Computed values

Formula; Space group; Functional; Remark; Highest phonon wavenumber at q = 0 (without LO–TO splitting) [cm-1]
ordered Sr3Si0.5Ge0.5O; Imm2; PBEsol; without LO-TO splitting; 345